DFT results

## an As dangling bond (backed by two Ga and one As) with O in place of the As near the interface of Al2O3 on As-terminated GaAs(001), 1.2 Å into the GaAs from interface 2, the lower As-terminated (001) face of GaAs against Al2O3
HSE06 results
remark: one site in one model; not checked against measurements
passivation reaction energy (negative if exothermic) exchanging atoms with O2 molecules and grey As (Fermi level at mid-gap of GaAs): -0.65 eV

## amorphous InGaZnO4 (cooled at 270 K/ps), O atom (neighbours Ga at 1.82 Å (which has 4 O), In at 2.12 Å (4 O), In at 2.18 Å (6 O), In at 2.47 Å (5 O); 3.09 Å from the defect) at an O vacancy holding one H (charge 0; as H on metal; the missing O was bonded to 2 In, 1 Ga and 1 Zn; nearest metals In at 2.1 Å, Zn at 2.2 Å, In at 2.3 Å, Ga at 3.2 Å and Ga at 3.4 Å)
r2SCAN results
remark: a learned potential made the glass; it may ionize in a larger cell; this form is never the stable one in HSE06
site-projected s spin magnetisation (PAW sphere): 0.009 electrons
p-projected spin density integrated over the atomic PAW sphere: 0.043 electrons

## SiO2 on Si(110), Si atom (bonded to 1 P at 2.34 Å and 3 Si at 2.35 to 2.40 Å; bonded to the added P; 0.8 Å into the Si from the interface) at a Si dangling bond (backed by two O and one Si) with P in place of the Si (charge 0; 1.5 Å into the amorphous SiO2 from the interface) in a stack
PBEsol ΔSCF on HSE06 geometries results
remark: atoms' shifts narrowly missed their lab check; one small model of the interface; the frozen core made Si's shifts 12% too large in test molecules
Si 2p core-level shift relative to the mean binding energy inside defect-free Si: -0.14 eV
Si 2p initial-state shift with respect to the average binding energy in the interior of the silicon without the defect: -0.25 eV
total minus initial-state Si 2p binding energy shift, both relative to the interior average of the defect-free Si: 0.11 eV

## GaN (0001) slab carrying 0.75 Cl per top Ga, etch step *GaCl2 + *N + HF(g) + HF(g) → *GaCl2-F + *N-H + HF(g), where F is shared with Ga and Ga (HF splitting its H-F bond over GaCl2 and N, with a second HF as the proton's relay), 1.05 nm² supercell
r2SCAN+rVV10 results
remark: other bonds change too; the polar slab has an unscreened field; the saddle covers only a later part of the step
zero-point correction to the activation barrier from the adsorbed state: -0.04 eV
ZPE(TS) − ZPE(separated reactants): 0.04 eV